crystal	symmetry	functional	result
lithium copper gallium silicide (Li8Cu16GaSi7)	No. 225	DFT (r2SCAN)	modulus of rigidity 61 GPa; Young's modulus 155 GPa
ordered K0.5Na0.5GaSb4	No. 31	r2SCAN+rVV10	ΔEf -0.3 eV atom⁻¹